Compound  Symmetry  Theory  Result
Ag2 Ge1 Sc1  P4/mmm, tetragonal  GGA-PBEsol  stiffness matrix element C33 118.4 GPa; stiffness matrix element C44 37.59 GPa; orientationally averaged unscreened plasma frequency 5.455 eV; unscreened plasma energy in the basal plane 5.187 eV; c-axis Drude plasma frequency 5.956 eV; ρ_0λ averaged over transport directions 10.76 10⁻¹⁶ Ω m²
C2 Fe2 Sr1  I4/mmm, tetragonal  HSE  stiffness matrix element C33 191.5 GPa; stiffness matrix element C44 35.76 GPa; ν_VRH 0.233; longitudinal sound velocity v_l (polycrystalline) 6.596 km/s; polycrystalline transverse sound velocity 3.894 km/s; Debye temperature from elastic wave velocities 552.1 K
Al1 Au1 Zr1  P63/mmc, hexagonal  BEEF-vdW  stiffness matrix element C33 118.1 GPa; stiffness matrix element C44 50.95 GPa; ν_VRH 0.320; longitudinal sound velocity v_l (polycrystalline) 4.427 km/s; polycrystalline transverse sound velocity 2.278 km/s; Debye temperature from elastic wave velocities 286.2 K
As1 Ba1 Ca2 P1  P4mm, tetragonal  GGA-PBEsol  stiffness matrix element C33 40.86 GPa; stiffness matrix element C44 3.47 GPa; ν_VRH 0.362
S1 V1  P-6m2, hexagonal  GGA-PBEsol  stiffness matrix element C33 446.7 GPa; stiffness matrix element C44 146.9 GPa; Γ-point frequency of the computational cell's topmost phonon branch 422.1 cm⁻¹; ν_VRH 0.214; longitudinal sound velocity v_l (polycrystalline) 8.207 km/s; polycrystalline transverse sound velocity 4.953 km/s
Cs3 F1 O4  I4/mmm, tetragonal  GGA-PBEsol  stiffness matrix element C33 41.81 GPa; stiffness matrix element C44 4.50 GPa; ν_VRH 0.318; longitudinal sound velocity v_l (polycrystalline) 2.742 km/s; polycrystalline transverse sound velocity 1.417 km/s; Debye temperature from elastic wave velocities 165.1 K
Y3PS2  P-3m1  GGA-PBEsol  stiffness matrix element C33 147.2 GPa; stiffness matrix element C44 84.11 GPa; orientationally averaged unscreened plasma frequency 5.639 eV; unscreened plasma energy in the basal plane 5.718 eV; c-axis Drude plasma frequency 5.477 eV; ρ_0λ averaged over transport directions 13.40 10⁻¹⁶ Ω m²
Nb3Sn2S5Se5  P3m1  rVV10  stiffness matrix element C33 46.33 GPa; stiffness matrix element C44 11.74 GPa; ν_VRH 0.256
O6 Pb1 S1 Sr1  P312, trigonal  GGA-PBEsol  stiffness matrix element C33 109.9 GPa; stiffness matrix element C44 37.62 GPa; ν_VRH 0.315; longitudinal sound velocity v_l (polycrystalline) 5.148 km/s; polycrystalline transverse sound velocity 2.673 km/s; Debye temperature from elastic wave velocities 374.9 K
Co2 La1 Pb2 Zr1  P-3m1, trigonal  GGA-PBEsol  stiffness matrix element C33 115.6 GPa; stiffness matrix element C44 60.01 GPa; ν_VRH 0.272; longitudinal sound velocity v_l (polycrystalline) 4.045 km/s; polycrystalline transverse sound velocity 2.262 km/s; Debye temperature from elastic wave velocities 270.8 K
hR24-WB3  -  HISS+SOC  stiffness matrix element C33 528.1 GPa; stiffness matrix element C44 306.0 GPa; ν_VRH 0.163; longitudinal sound velocity v_l (polycrystalline) 8.329 km/s; polycrystalline transverse sound velocity 5.284 km/s; Debye temperature from elastic wave velocities 832.9 K
Nb5 Ni1  P4/mmm, tetragonal  GGA-PBEsol  stiffness matrix element C33 270.3 GPa; stiffness matrix element C44 23.51 GPa; ν_VRH 0.420; longitudinal sound velocity v_l (polycrystalline) 5.127 km/s; polycrystalline transverse sound velocity 1.909 km/s; Debye temperature from elastic wave velocities 254.1 K
Pt1 S1 Sn1 Te3  P3m1, trigonal  r2SCAN+D3(BJ)  stiffness matrix element C33 28.38 GPa; stiffness matrix element C44 9.05 GPa; ν_VRH 0.334
Al3 Sc2  P4/m, tetragonal  GGA-PBEsol  stiffness matrix element C33 110.0 GPa; stiffness matrix element C44 80.23 GPa; ν_VRH 0.224; longitudinal sound velocity v_l (polycrystalline) 7.108 km/s; polycrystalline transverse sound velocity 4.240 km/s; Debye temperature from elastic wave velocities 530.2 K
CaZnAgSi2  I-4m2  GGA-PBEsol  stiffness matrix element C33 174.4 GPa; stiffness matrix element C44 58.14 GPa; orientationally averaged unscreened plasma frequency 4.820 eV; unscreened plasma energy in the basal plane 5.004 eV; c-axis Drude plasma frequency 4.430 eV; ρ_0λ averaged over transport directions 19.19 10⁻¹⁶ Ω m²
Br2 Gd1 H1  P63/mmc, hexagonal  HSE06+D3(BJ)  stiffness matrix element C33 40.85 GPa; stiffness matrix element C44 10.77 GPa; max. atomic spin moment m_s 6.855 μB; ν_VRH 0.232
Al2 Ba1 Hg2 Sc1  P-3m1, trigonal  HSE  stiffness matrix element C33 84.96 GPa; stiffness matrix element C44 29.17 GPa; ν_VRH 0.221; longitudinal sound velocity v_l (polycrystalline) 3.876 km/s; polycrystalline transverse sound velocity 2.321 km/s; Debye temperature from elastic wave velocities 260.5 K
Sn4ZnTe5  I4  GGA-PBEsol  stiffness matrix element C33 100.2 GPa; stiffness matrix element C44 12.96 GPa; ν_VRH 0.298; longitudinal sound velocity v_l (polycrystalline) 3.282 km/s; polycrystalline transverse sound velocity 1.761 km/s; Debye temperature from elastic wave velocities 189.5 K
Pd2 Sr1 Zr1  P4/mmm, tetragonal  GGA-PBEsol  stiffness matrix element C33 134.3 GPa; stiffness matrix element C44 24.42 GPa; ν_VRH 0.321; longitudinal sound velocity v_l (polycrystalline) 4.046 km/s; polycrystalline transverse sound velocity 2.079 km/s; Debye temperature from elastic wave velocities 249.5 K
Nb1 Ru5  P-62m, hexagonal  GGA-PBEsol  stiffness matrix element C33 601.5 GPa; stiffness matrix element C44 165.8 GPa; ν_VRH 0.271; longitudinal sound velocity v_l (polycrystalline) 6.682 km/s; polycrystalline transverse sound velocity 3.745 km/s; Debye temperature from elastic wave velocities 515.1 K
Hf4ZnGaN2  P-6m2  GGA-PBEsol  stiffness matrix element C33 256.9 GPa; stiffness matrix element C44 112.3 GPa; ν_VRH 0.240; longitudinal sound velocity v_l (polycrystalline) 5.001 km/s; polycrystalline transverse sound velocity 2.923 km/s; Debye temperature from elastic wave velocities 389.8 K
Nb2Se3Te  P-6m2  HSE06+D3(BJ)  stiffness matrix element C33 78.08 GPa; stiffness matrix element C44 13.64 GPa; ν_VRH 0.331
B4P2AsSb  R3m  GGA-PBEsol  stiffness matrix element C33 348.7 GPa; stiffness matrix element C44 111.8 GPa; ν_VRH 0.159; empirical-model Hv 18.76 GPa; longitudinal sound velocity v_l (polycrystalline) 8.153 km/s; polycrystalline transverse sound velocity 5.193 km/s
LaScNi4In2  P-6m2  GGA-PBEsol  stiffness matrix element C33 118.2 GPa; stiffness matrix element C44 34.67 GPa; ν_VRH 0.345; longitudinal sound velocity v_l (polycrystalline) 4.280 km/s; polycrystalline transverse sound velocity 2.082 km/s; Debye temperature from elastic wave velocities 269.8 K
Cu3 Ir3 V2  P-6m2, hexagonal  GGA-PBEsol  stiffness matrix element C33 467.7 GPa; stiffness matrix element C44 91.17 GPa; ν_VRH 0.304; longitudinal sound velocity v_l (polycrystalline) 5.510 km/s; polycrystalline transverse sound velocity 2.922 km/s; Debye temperature from elastic wave velocities 415.3 K
Al2 Au2 La1 Zn1  P-3m1, trigonal  GGA-PBEsol  stiffness matrix element C33 123.8 GPa; stiffness matrix element C44 24.01 GPa; orientationally averaged unscreened plasma frequency 4.921 eV; unscreened plasma energy in the basal plane 5.441 eV; c-axis Drude plasma frequency 3.663 eV; ρ_0λ averaged over transport directions 12.52 10⁻¹⁶ Ω m²
In1 Pt2 W1  P4/mmm, tetragonal  HSE  stiffness matrix element C33 300.2 GPa; stiffness matrix element C44 40.98 GPa; ν_VRH 0.378; longitudinal sound velocity v_l (polycrystalline) 4.077 km/s; polycrystalline transverse sound velocity 1.805 km/s; Debye temperature from elastic wave velocities 239.2 K
CaAgCuSi2  I-4m2  GGA-PBEsol  stiffness matrix element C33 181.0 GPa; stiffness matrix element C44 56.15 GPa; ν_VRH 0.276; longitudinal sound velocity v_l (polycrystalline) 5.616 km/s; polycrystalline transverse sound velocity 3.125 km/s; Debye temperature from elastic wave velocities 401.6 K
Ga1 In4 P1 Sb4  R3m, rhombohedral  r²SCAN  stiffness matrix element C33 95.83 GPa; stiffness matrix element C44 22.63 GPa; ν_VRH 0.277; empirical-model Hv 3.824 GPa; longitudinal sound velocity v_l (polycrystalline) 3.888 km/s; polycrystalline transverse sound velocity 2.158 km/s
TaWMo3  I4mm  GGA-PBEsol  stiffness matrix element C33 485.4 GPa; stiffness matrix element C44 113.3 GPa; orientationally averaged unscreened plasma frequency 6.572 eV; unscreened plasma energy in the basal plane 6.717 eV; c-axis Drude plasma frequency 6.271 eV; ρ_0λ averaged over transport directions 10.02 10⁻¹⁶ Ω m²
Ti2VAu  P42/mmc  GGA-PBEsol  stiffness matrix element C33 349.7 GPa; stiffness matrix element C44 82.95 GPa; ν_VRH 0.272; longitudinal sound velocity v_l (polycrystalline) 5.611 km/s; polycrystalline transverse sound velocity 3.140 km/s; Debye temperature from elastic wave velocities 419.8 K
Mo3 Ta1 W2  P4/mmm, tetragonal  GGA-PBEsol  stiffness matrix element C33 503.5 GPa; stiffness matrix element C44 113.5 GPa; orientationally averaged unscreened plasma frequency 7.291 eV; unscreened plasma energy in the basal plane 7.375 eV; c-axis Drude plasma frequency 7.120 eV; ρ_0λ averaged over transport directions 7.924 10⁻¹⁶ Ω m²